DFT results

At the r²SCAN level, Cu$_3$LiS$_7$Si$_2$Zn (space group Cc, #9) shows a density of 3.57 g/cm³, an energy above competing phases of 25 meV/atom and a cohesive energy of 3.94 eV/atom.
At the r²SCAN level, LiN$_{12}$Si$_6$Ta$_3$ (space group P6$_3$/mcm, #193) shows a shear modulus of 74 GPa and a Young's modulus of 183 GPa.
According to r²SCAN+rVV10, SeTh (space group Fm-3m, #225) has an energy of formation of -1.7 eV/atom.
According to HSE06, O$_4$WY (space group P-1, #2) has a theoretical least direct gap of 2.23 eV.
According to r²SCAN, NiTc$_3$ (space group P6$_3$/mmc, #194) has an energy of formation of -0.1 eV/atom.
At the r²SCAN level, the (112) AlLa$_2$O$_6$Sc surface (space group P2$_1$/c, #14) shows a surface energy of 1.3 J/m2.
At the r²SCAN level, Mo$_2$RuTi$_2$ (space group I4/mmm, #139) shows a net moment of 0.0 μB/atom.
At the PBEsol level, O$_9$RbY$_3$Zr$_2$ (space group P2$_1$/m, #11) shows a net moment of 0.0 μB/atom.
According to r²SCAN+rVV10, AlIn$_2$N$_3$ (space group Cmc2$_1$, #36) has a density of 6.12 g/cm³, an energy above competing phases of 8 meV/atom and a cohesive energy of 4.56 eV/atom.
At the r²SCAN+U+rVV10 level, TlFe(CO3)(SeO3) (space group R-3) shows a shear modulus of 23 GPa and a Young's modulus of 60 GPa.
According to r²SCAN+rVV10, BiLaSe (space group P4/nmm, #129) has an energy of formation of -1.7 eV/atom.
According to r²SCAN, Ge$_7$Hf$_6$Se$_7$ (space group I4/mmm, #139) has a density of 9.12 g/cm³, an energy above competing phases of 91 meV/atom, a cohesive energy of 5.08 eV/atom and a states at Fermi level of 0.16 per eV per atom.